Computed values

At the ωB97X-D3(BJ) level, gaseous MoCl4(OEt)⁺ (singlet, cation of: tetrachloro(ethoxo)molybdenum) (remark: the ion is at best metastable) shows a largest Cl-Mo-O angle of 168 degrees.
At the ωB97X-D3(BJ) level, gaseous MoCl5(OMe2)⁻ (triplet, anion of: pentachloro(dimethyl ether)molybdenum) shows a largest Cl-Mo-O angle of 178 degrees.
According to ωB97X-D3(BJ), gaseous MoCl4(OiPr)⁻ (triplet, anion of: tetrachloro(isopropoxo)molybdenum) has a largest Cl-Mo-O angle of 118 degrees.
At the ωB97X-D3(BJ) level, gaseous MoOCl4⁺ (doublet, cation of: tetrachlorooxomolybdenum) shows a largest Cl-Mo-O angle of 106 degrees.
At the ωB97X-D3(BJ) level, gaseous MoCl3(OiPr) (name: trichloro(isopropoxo)molybdenum) shows a largest Cl-Mo-O angle of 116 degrees.
According to ωB97X-D3(BJ), gaseous MoCl3(OtBu)⁻ (quartet, anion of: (tert-butoxo)trichloromolybdenum) has a largest Cl-Mo-O angle of 123 degrees.